Simulation summary

Cs$_2$TeBrClF$_4$ (#2) was studied in r2SCAN, where its magnetic moment equals 0.0 μB per atom. Tm$_2$BiAuV$_4$O$_{16}$ (#115) was studied in r2SCAN (remark: 4f moments left out), where its magnetic moment equals 0.0 μB per atom. NaLiGd$_2$Si$_4$N$_8$ (#29) was studied in HSE06, where its atomic volume equals 11 Å³/atom. Within SCAN, InAl$_3$O$_6$ (#146) is found to have a density ρ of 5.17 g/cc. MgCo8CdB8 (P2/c) was studied in r2SCAN, where its site magnetic moment (max.) equals 0.96 Bohr magnetons, its magnetization equals 0.00 T, its absolute spin polarisation at the Fermi level equals 0.00 % and its energy of the lowest non-ferromagnetic order relative to the ferromagnetic state equals -32 meV per magnetic atom. The (131) surface of K2Pt8P (Amm2) was studied in r2SCAN, where its γ$_{surf}$ equals 1.2 J/m². Hf$_2$ZrSe$_6$ (#164) was studied in the study of doping limits (r2SCAN+rVV10, against HSE06's band edges), where its n-type pinning energy below the CBM equals -1.98 eV. Within r2SCAN, CuCd$_{26}$Se$_{26}$Br (#216) is found to have a B$_0$ of 51 GPa. Within r2SCAN, a (100)-oriented surface of NiCu$_4$Ge (#129) is found to have a work function φ of 4.7 eV. Within r2SCAN, Ag$_7$MnTiV$_7$O$_8$F$_{32}$ (#1) (remark: the magnetic order is undecided) is found to have a site magnetic moment (max.) of 4.09 Bohr magnetons, a magnetization of 0.08 T and an energy of the lowest non-ferromagnetic order relative to the ferromagnetic state of 0.0 meV per magnetic atom. Within r2SCAN, Li$_{29}$Zn$_2$O(CN$_2$)$_{15}$(NH$_2$) (#8) is found to have a hole self-trapping energy of 1.07 eV and a position of the hole polaron level relative to the valence band edge of 2.49 eV. Cu$_3$Ta$_7$O$_{19}$ (#176) was studied in PBEsol, where its density ρ equals 8.66 g/cc and its ΔE vs. competing phases equals 17 meV/atom.